With RPBE at r2SCAN's lattice, we obtain for the C_O–Mg_Ga center in monoclinic gallia (charge +2, at a 6-fold site of Ga and a 3-fold site of O, C1 symmetry) a mean C–O distance (defect C to 2 O neighbours) of 1.399 Å.
With PBEsol at r2SCAN's lattice, we obtain for the C_O–Ga_Al center in α-aluminium oxide (space group R-3c) (charge +2, C1 symmetry) a mean C–O distance (defect C to 2 O neighbours) of 1.520 Å.
With HSE06 at r2SCAN's lattice, we obtain for the C_Si–Va_O center in α-quartz silicon(IV) oxide (space group P3221) (charge -2, C1 symmetry) (remark: the structure may be metastable in r2SCAN) a mean C–O distance (defect C to 2 O neighbours) of 1.423 Å.
With PBEsol at r2SCAN's lattice, we obtain for the C_O–Nb_Hf center in monoclinic hafnium dioxide (space group P21/c) (charge +3, at a 3-fold site of O, C1 symmetry) (remark: the structure may be metastable in r2SCAN) a mean C–O distance (defect C to 2 O neighbours) of 1.487 Å.